{"formula": "SiS2(010) with a PbSe(100) overlayer", "xc": "r2SCAN+rVV10", "work of separation [J/m²]": 0.224, "shortest distance across [Å]": 3.43, "interface dipole [eV]": 0.119}
{"formula": "Ir2Si(010) with a NiSi2(110) overlayer", "xc": "r2SCAN+rVV10", "work of separation [J/m²]": 3.72, "shortest distance across [Å]": 2.34, "contact potential [eV]": -0.522}
{"formula": "BAs(110) with a body-centered cubic W(110) overlayer", "xc": "r2SCAN+rVV10", "remark": "this method failed a lab check: work of separation", "work of separation [J/m²]": 3.20}
{"formula": "AgAlSe2(101) with a CdZnTe2(112) [zincblende (110)] overlayer", "xc": "r2SCAN+rVV10", "work of separation [J/m²]": 0.514, "shortest distance across [Å]": 2.46, "interface dipole [eV]": -0.268}